First-principles data

Calculations on HgIr2O6 (space group C2/m) with r2SCAN meta-GGA yield a calculated bandgap energy of 0.15 eV.
Calculations on Cr4B6O15 (space group R3) with r2SCAN+U yield a ρ of 3.21 g/cm^3 and a decomposition energy (negative if stable) of 28 meV atom⁻¹.
With HSE06 hybrid DFT, we obtain for Zn3LaN3 (space group P6_3/mmc) a calculated bandgap energy of 1.90 eV.
Calculations on Zr2Pt2BeSi (space group Pmn21) (no spin) with r2SCAN meta-GGA yield a ρ of 10.72 g/cm^3, a cohesive energy per atom of 6.26 eV atom⁻¹ and a density of states at the Fermi energy of 0.65 per eV per atom.
With r2SCAN meta-GGA, we obtain for β-Fe2O5P a current spin polarization P (maximized over direction) of 93 %, a largest altermagnetic splitting between spin-up and spin-down bands of 0.77 eV, an avg. altermagnetic splitting ΔE_avg of 0.280 eV and a stabilization energy of the best altermagnetic state over the best non-altermagnetic state of 39.9 meV per magnetic atom.
With DFT (PBE), we obtain for CeCo2Si2 (space group I4/mmm) a shear modulus of elasticity of 85 GPa and an elastic modulus of 212 GPa.
With r2SCAN+rVV10, we obtain for ScAsO4·2H2O (space group P2_1/c) a volume of 10.8 A^3/atom.
With r2SCAN meta-GGA, we obtain for OsNpSi (space group Pnma) a volume of 17.8 A^3/atom.
With r2SCAN+rVV10, we obtain for ScRbO2 (space group P6_3/mmc) a ρ of 4.67 g/cm^3 and a cohesive energy per atom of 5.69 eV atom⁻¹.
With PBEsol+DMFT at 600 K with a fixed double counting, we obtain for ZnAgMn (space group Pnma) (double counting: fixed, kelvin: 600) a magnetic-ion contribution to the states at the poorer edge of the DMFT gap (0 if there is no gap or a wide band sets it) of 0.0 % and a DMFT average long-lived local moment per Mn atom of 3.6 μB.
With r2SCAN meta-GGA, we obtain for MnNaI4 (space group Cc) a ρ of 4.22 g/cm^3, a decomposition energy (negative if stable) of 89 meV atom⁻¹ and a cohesive energy per atom of 2.37 eV atom⁻¹.
Calculations on Rb5K4I9 (space group P4/m) with r2SCAN+rVV10 yield a volume of 52.0 A^3/atom.
With r2SCAN+rVV10, we obtain for K4RbCl5 (space group Pmmm) a volume of 33.2 A^3/atom.
With r2SCAN+rVV10, we obtain for CuTeSeBr (space group P212121) a formation enthalpy of -0.24 eV atom⁻¹.
With r2SCAN meta-GGA, we obtain for HfCrF6 (space group I4/mmm) a total magnetic moment per atom of 0.00 Bohr magnetons per atom.
With r2SCAN+rVV10, we obtain for ThCsI3 (space group Imm2) a volume of 44.9 A^3/atom.
Calculations on Hg3CsSbO6 (space group R-3) with r2SCAN+rVV10 yield a shear modulus of elasticity of 14 GPa and an elastic modulus of 36 GPa.
Calculations on walstromite (Ca2BaSi3O9) with G0W0@r2SCAN, before the exciton yield a calculated G0W0 band gap without excitonic effects of 7.83 eV.
Calculations on ZrCl4 (space group P2/c) with r2SCAN+D4 yield a ρ of 2.74 g/cm^3 and a decomposition energy (negative if stable) of -448 meV atom⁻¹. In the lab, it shows a density of 2.803 g/cm³ (monoclinic, 288 K).
With r2SCAN+rVV10, we obtain for SbAs3Se6 (space group P21) a formation enthalpy of -0.15 eV atom⁻¹.
With HSE06 hybrid DFT, we obtain for ZnBaF4 (space group I4_1/a) a formation enthalpy of -3.27 eV atom⁻¹.
With HSE06 hybrid DFT, we obtain for VAgRb2S4 (space group Fddd) a calculated bandgap energy of 2.36 eV.
With r2SCAN+rVV10, we obtain for NiK2I6 (space group Fm-3m) a formation enthalpy of -0.78 eV atom⁻¹.
Calculations on Li2CuN (space group P63/mmc) with HSE06 hybrid DFT yield a calculated direct band gap of 1.12 eV, a ρ of 3.55 g/cm^3 and a decomposition energy (negative if stable) of 14 meV atom⁻¹.